monoclinic O2Zr in P21/c, monoclinic, lanthanum–vacancy complex (La_Zr–V_O), charge 0, spin 1/2, on the O site with 3 Zr at a mean 2.09 Å, about C1 symmetry, nucleus: Zr with 6 O at 2.03 to 2.28 Å, with the most spin by HSE06 (remark: hardly checked against measurements for such a metal; much of the isotropic part may be the PAW potential's error; the isotropic part is numerically unsure by about 3 MHz; the orbital term is left out, and may be large; the isotropic part lacks core polarization) => principal ⁹¹Zr hyperfine value (smallest in size) -36.6 MHz, principal ⁹¹Zr hyperfine value (middle in size) -41.5 MHz, principal ⁹¹Zr hyperfine value (largest in size) -82.8 MHz